First-principles data

* zinc cadmium nickel oxide ZnCdNi4O8 [F-43m, #216]: SevenNet-0 (machine-learned potential) (remark: doubtful: the cell and its end members may not have kept one structure) ZnNi2O4–CdNi2O4 mixing energy (Fd-3m endmembers as reference) 9.302 meV atom⁻¹